We ran rev-vdW-DF2//r2SCAN+rVV10 on the reaction Cu(hfac)2 → Cu(hfac)* + hfac* (Cu(hfac)2 = bis(hexafluoroacetylacetonato)copper) at a full inhibitor layer of aniline (bound by aniline → C6H6N* + ½ H2; 5.4 per nm²) on clean (111) surface of copper (supercell area of 1.48 nm²) (remark: not checked against measurements; a lower path may exist; an inhibitor lifts off the surface, over an unknown barrier; crowded by its periodic images; from a constrained structure, not a true saddle; includes a rearrangement of the surface; the inhibitors move aside, over an unknown barrier) and found that its activation barrier (from the adsorbed state) is 6.93 eV.